DFT (PBEsol) gives the band of the antisymmetric C-H stretch of CH2 bonded to C and Si (mixed with the antisymmetric C-H stretch of CH2 bonded to two C; one mode per cell) at the reacting site after the step Si-H* + Si(nPr)Cl3 → Si-Si(nPr)Cl2* + HCl on H-saturated Si(100)-2×1 (two H per dimer, one on each Si) (1.2 nm² cell) (remark: not checked against measurements; the product may have lower forms) an infrared band strength per cell for out-of-plane polarisation of 0.6 km/mol.
r2SCAN+rVV10 gives the band of the Si-O stretch of OH bonded to Hf and Si (mixed with the motion of the slab's own bonds; one mode per cell) at the reacting site before the step O-H* + (O)2HfCl2* → (O)3HfCl* + HCl (earlier: HfCl4 binds at O-H and loses Cl as HCl, then the grafted group loses Cl as HCl to another O-H) on amorphous SiO2 with 4.1 OH per nm² (1.5 nm² cell) (remark: not checked against measurements; one small patch, and a learned potential made the glass) an infrared band strength per cell for out-of-plane polarisation of 41 km/mol.